Calculated properties

Task: estimate the rev-vdW-DF2 result for N2O* → N2* + O* on Mo(110) precovered with 4.5 N(CH3)2/nm² (lateral cell area: 1.12 nm²) (remark: this method missed its lab check on clean surfaces' barriers; an adsorbed state may be short-lived; it may split as it lands; the barrier may be far too high, as the path may not begin at the reactant's lowest pose; the barrier may be far too high, as the top wasn't joined to the reactant; no saddle, as the path falls straight to the products).
Answer: energy of the highest point on the proposed path relative to the adsorbed reactant 0.27 eV

Q: What does ωB97M-V with measured sublimation enthalpies give for the reaction W(C6H6)2(g) + 15 O3(g) → W(s) + C6H6(g) + 6 CO2(g) + 15 O2(g) + 3 H2O(g) (remark: this method missed its lab check)?
A: The 298 K reaction enthalpy is -63.38 eV.

Q: What does r2SCAN give for a Zn atom (bonded to 4 O at 1.88 to 2.10 Å) in amorphous oxide of In and Zn in the atomic ratio 1:1 (sample 7, generated by quenching, no defect introduced) (remark: such values missed their lab check; a learned potential made the glass)?
A: The C_Q(⁶⁷Zn) is -21.9 MHz and the electric field gradient asymmetry parameter is 0.27.

Q: What does r2SCAN give for Ta substituting for Ti at the (113) twin boundary in C54 TiSi2 (one solute atom per 0.72 nm², with a the shortest axis and c the longest) (remark: not checked against measurements; the fracture surfaces are metastable)?
A: The ΔW_sep per solute atom (Rice-Wang), solute at the most stable site of either fracture surface, negative for embrittlement is -0.05 eV, the change in ideal work of separation per area, solute in its most stable free-surface site on either side is -0.01 J m-2 and the FS segregation energy of the solute from a substitutional site in bulk TiSi2, minimum-energy site on either fracture surface (negative = bound) is 0.08 eV.

Task: estimate the r2SCAN+rVV10//rev-vdW-DF2 result for N(CH3)3* on Al/Cu-terminated θ-CuAl2(101) (lateral cell area: 1.41 nm²) (remark: not checked against measurements).
Answer: mean energy of adsorption per adsorbed species at 0.7 nm⁻² (more negative = stronger binding, zero = unbound) -1.25 eV, mean energy of adsorption per adsorbed species at 1.4 nm⁻² (more negative = stronger binding, zero = unbound) -1.13 eV, mean energy of adsorption per adsorbed species at 2.1 nm⁻² (more negative = stronger binding, zero = unbound) -0.97 eV and mean energy of adsorption per adsorbed species at 2.8 nm⁻² (more negative = stronger binding, zero = unbound) -0.89 eV

Task: estimate the HSE06 result for a complex of molybdenum substituting for indium and an oxygen self-interstitial in bixbyite In2O3 (charge 0, spin 1/2, on the In site with 6 O at a mean 2.19 Å, about C1 symmetry, nucleus: In with 6 O at 2.12 to 2.22 Å, 3.32 Å from the atom with the most spin) (remark: the sign means little, as η is near 1).
Answer: e²Qq/h of ¹¹⁵In -127 MHz and asymmetry parameter η 0.95

Task: estimate the HSE06 result for Ge on C's site next to interstitial C in C (Fd-3m) (charge +1, spin 1/2, about C1 symmetry, nucleus: Ge with 4 C at 1.78 to 1.82 Å, part of the defect, 2.38 Å from the atom with the most spin).
Answer: e²qQ/h of ⁷³Ge -28.4 MHz, asymmetry parameter η 0.13, Voronoi atomic spin population ρ 0.009 electrons, s-projected spin magnetization within the atom's PAW sphere -0.001 electrons, PAW-sphere p spin population of the atom -0.011 electrons and d-orbital spin population in the atom's PAW sphere 0.020 electrons

Task: estimate the HSE06 at r2SCAN's lattice result for sodium substituting for gallium in wurtzite GaN (charge 0, Cs but nearly C3v symmetry, local vibrational mode: the highest of 4, mainly a stretch of N-Na, in a phonon gap) (remark: its lab check passed, but had no case like this).
Answer: mode frequency (harmonic) 511 1/cm